At the one-shot HSE06 on r²SCAN+rVV10 orbitals and geometries level, an isolated slab with 5 metal-atom layers built from bulk ferroelectric Pca21 ZrO2 in the (111) orientation (c-axis polarization, NH-for-O substitution on both sides of the slab (4 per side, cell area 46 Å²)) (remark: not checked against measurements; sensitive to the arrangement of H; the k-mesh can miss a band edge) shows an ionisation potential at the positive polar surface of 4.65 eV, an ionization energy of the negative polar surface of 5.92 eV, an electron affinity of the positive polar surface of 0.80 eV, an electron affinity E_vac − E_C on the side with negative bound polarization charge of 2.08 eV and a calculated VBM–CBM gap (counting any surface states) of 3.85 eV. According to one-shot HSE06 on r²SCAN+rVV10 orbitals and geometries, an isolated slab with 8 metal-atom layers built from bulk antipolar Pbca HfO2 in the (100) orientation (clean slab, indexed to a 10.0 × 5.2 × 5.0 Å bulk cell) (remark: not checked against measurements; the k-mesh can miss a band edge) has an ionisation energy I (mean of top and bottom faces) of 8.19 eV, an electron affinity averaged over both surfaces of 2.70 eV and a calculated VBM–CBM gap (counting any surface states) of 5.49 eV. At the one-shot HSE06 on r²SCAN+rVV10 orbitals and geometries level, an isolated slab with 5 metal-atom layers built from bulk ferroelectric Pca21 Hf0.5Zr0.5O2 in the (111) orientation (polar axis: c, ordering: alternate Hf and Zr planes, adsorbate loading per face: 1 HF per 45 Å²) (remark: this method missed its lab check; sensitive to the arrangement of H; the k-mesh can miss a band edge) shows an ionization energy from the bulk VBM at the positive polar surface of 7.88 eV and an IP (bulk VBM, P⁻ surface) of 9.38 eV. At the one-shot HSE06 on r²SCAN+rVV10 orbitals and geometries level, an isolated slab with 6 metal-atom layers built from bulk ferroelectric Pca21 HfO2 in the (001) orientation (1×2 slab, polar c axis, OH⁻ and H⁺ adsorbed on the positive and negative faces respectively (2 each), 2 In-for-Hf substitution and 1 O vacancy, counts per 52 Å² cell, dopants mid-slab) (remark: not checked against measurements; sensitive to the arrangement of H; the k-mesh can miss a band edge) shows an ionisation potential at the positive polar surface of 7.45 eV, an ionization energy of the negative polar surface of 7.82 eV, an electron affinity of the positive polar surface of 2.17 eV, an electron affinity E_vac − E_C on the side with negative bound polarization charge of 2.55 eV and a calculated VBM–CBM gap (counting any surface states) of 5.27 eV. According to one-shot HSE06 on r²SCAN+rVV10 orbitals and geometries, a vacuum-separated HfO2 (-111) slab containing 6 cation layers and constructed from the monoclinic structure (space group P21/c) (clean surfaces, 2 Dy substituting for Hf and 1 O vacancy per 44 Å² cell, dopants in the surface cation layer) (remark: not checked against measurements; the k-mesh can miss a band edge; 4f levels left out) has an ionisation energy at the face closer to the dopants of 6.51 eV, an ionization energy at the surface far from the dopants of 7.60 eV, an E_vac − E_CBM at the surface near the dopants of 1.47 eV, an electron affinity of the far surface of 2.56 eV and a calculated VBM–CBM gap (counting any surface states) of 5.04 eV. According to r²SCAN+rVV10, a freestanding (001)-oriented film of TiO2 in the α-PbO2 structure (Pbcn, 5 cation layers thick) (clean slab, indexed to a 4.5 × 5.5 × 4.9 Å bulk cell) (remark: not checked against measurements; the k-mesh can miss a band edge) has an ionisation energy I (mean of top and bottom faces) of 7.20 eV, an electron affinity averaged over both surfaces of 4.35 eV and a calculated VBM–CBM gap (counting any surface states) of 2.85 eV. According to r²SCAN+rVV10, free-standing wz-AlN(0001) (bulk space group P6_3mc, thickness of 3 cation layers) (2×2 slab, F⁻ on the positive side and H⁺ on the negative side, each at a coverage of 3 per 33 Å²) (remark: the same calculation in HSE06 missed its lab check; sensitive to the arrangement of H; the k-mesh can miss a band edge) has an ionization energy from the bulk VBM at the positive polar surface of 9.24 eV and an IP (bulk VBM, P⁻ surface) of 4.59 eV. At the r²SCAN+rVV10 level, a free-standing GeO2(110) thin film (rutile, P42/mnm, 4 cation layers) ((2×1) surface cell, 2 × (O → NH) substitution per face per 36 Å²) (remark: not checked against measurements; sensitive to the arrangement of H; the k-mesh can miss a band edge) shows an ionisation energy I (mean of top and bottom faces) of 5.86 eV, an electron affinity averaged over both surfaces of 3.65 eV and a calculated VBM–CBM gap (counting any surface states) of 2.21 eV.